Within PBEsol, C3 Ga2 Zr5(011̄2) [R3̄m] is found to have a WF of 3.4 eV.

The (10-13) surface of Hf3C2N [P-3m1] was studied in r2SCAN, where its WF equals 3.4 eV.

Au1 Ca2 Zn5(100) [Cmcm] was studied in r2SCAN, where its WF equals 3.8 eV.

O1 Sn3 Zr5(101̄2) [P6₃/mcm] was studied in PBEsol, where its WF equals 3.9 eV.

Within r2SCAN, Co1 N1 Ti3(130) [Cmcm] is found to have a WF of 4.0 eV.

Within r2SCAN, alpha-niobium hemicarbide(201) [Pnma] is found to have a WF of 3.8 eV.

Within r²SCAN+rVV10, the (010) surface of Lu3GeSe2 [Immm] is found to have a WF of 3.0 eV.

Ge4 Ir3(111̄) [C2/m] was studied in r2SCAN, where its WF equals 4.7 eV.

Within r2SCAN, Cd1 Ga1 Rh2(110) [P4/mmm] is found to have a WF of 4.6 eV.

Within r2SCAN, CsCl-type NiGa(110) (ISPIN = 1) is found to have a WF of 4.8 eV.

Within r2SCAN, Au4 Ba3 Ga4(112) [Immm] is found to have a WF of 3.0 eV.

B4 Ta2 Zr1(017) [Immm] was studied in r2SCAN, where its WF equals 4.2 eV.

The (001) surface of Pt2ZnAl [P4/mmm] was studied in r2SCAN, where its WF equals 4.1 eV.

Ho1 Y3(202̄1) [P6₃/mmc] was studied in r2SCAN, where its WF equals 3.1 eV.

Within r2SCAN, B6 Mn2 Y1(121) [Immm] (ISPIN = 1) is found to have a WF of 4.4 eV.

Al2 Ba1 Mg10(010) [Fmmm] was studied in r2SCAN, where its WF equals 2.9 eV.

Within r2SCAN, B1 Ga1 Nb4(221) [P4/mcc] is found to have a WF of 4.1 eV.

Within r2SCAN, Al3 Ca1 Mg1(112) [I4̄m2] is found to have a WF of 4.0 eV.

Within r2SCAN, Ac1 Si2(110) [I4₁/amd] is found to have a WF of 3.3 eV.

Within r2SCAN, Ca2 Ge1 Pt2(111) [C2/c] is found to have a WF of 2.6 eV.

Within r2SCAN, the (111) surface of Ba3InN [Pm-3m] is found to have a WF of 2.4 eV.

Within r²SCAN+rVV10, Al1 Ga1 O2(011̄5) [R3̄m] is found to have a WF of 4.1 eV.

Ag1 Sb2 Y1(113) [P4/nmm] was studied in r2SCAN, where its WF equals 4.2 eV.

Within r2SCAN, Ca1 Pt3(110) [Pm3̄m] is found to have a WF of 4.1 eV.

Within r2SCAN, Cd1 Gd2 Pd2(100) [P4/mbm] is found to have a WF of 3.6 eV.

Within r2SCAN, Al7 Ba2 Si1(111) [P4̄m2] is found to have a WF of 3.6 eV.

Ni3 Rh1 Si4(012) [P2₁/m] (ISPIN = 1) was studied in RPBE, where its WF equals 4.5 eV.

Al3 Co2(107) [I4/mmm] was studied in r2SCAN, where its WF equals 4.4 eV.

Within r2SCAN, Li1 Rh2 Sb1(110) [Fm3̄m] is found to have a WF of 4.3 eV.

Ce1 Ni2 Sn2(103) [P4/nmm] was studied in r2SCAN, where its WF equals 4.0 eV.

The (110) surface of YAg2 [I4/mmm] was studied in r²SCAN+rVV10, where its WF equals 3.7 eV.

The (10-14) surface of Ru2Ir5 [R-3m] was studied in r2SCAN, where its WF equals 5.3 eV.